First-principles data

[HSE06] α-quartz SiO₂ (P3₂21), Cr_Si, charge -2, spin 2, about C2 symmetry, nucleus: Cr with 4 O at 1.97 to 1.98 Å, part of the defect and with the most spin: site spin magnetisation (Voronoi-cell integration) = 3.679 electrons, Ns↑ − Ns↓ in the atom's PAW sphere = 0.045 electrons, p-orbital spin population in the atom's PAW sphere = 0.039 electrons, d contribution to the site's PAW-sphere spin magnetisation = 3.523 electrons
[harmonic transition-state theory on rev-vdW-DF2] the reaction cyclo[CH(CH(CH3)2)CH2CH2CH(CH3)CH2CH2]* → cyclo[C(CH(CH3)2)CH2CH2CH(CH3)CH2CH2]* + H* on Ru(0001) (remark: this method missed its lab check on barriers): log10(kf/s⁻¹) at 200 °C = 4.0, log10(kf/s⁻¹) at 300 °C = 5.5, log10(kf/s⁻¹) at 400 °C = 6.6, log10 of the reverse rate constant in s⁻¹ at 300 °C, per site at unit coverages = 6.8, log10 of the reaction probability per incident gas molecule at 300 °C = -1.6
[r²SCAN on HSE06 geometries] InGaZnO4 (P2/m), Sn on In's site next to a vacancy of Ga, Ga and Zn ordered in rows, charge -1, spin 1/2, on the In site with 6 O at a mean 2.19 Å, about C1 symmetry: N↑ − N↓ summed over all Ga atoms = -0.01 electrons, N↑ − N↓ summed over all In atoms = 0.00 electrons, N↑ − N↓ summed over all O atoms = 0.97 electrons, N↑ − N↓ summed over all Sn atoms = 0.00 electrons, N↑ − N↓ summed over all Zn atoms = 0.04 electrons
[r²SCAN+rVV10//rev-vdW-DF2] *MoO(C₆H₆) → *Mo(C₆H₆) + *O over Mo(110) (remark: the same calculation in rev-vdW-DF2 missed its lab check; the saddle has no imaginary mode on a rigid slab; the barrier may be too low, as DFT didn't follow the whole path): barrier height from the adsorbed reactant to the transition state = 0.89 eV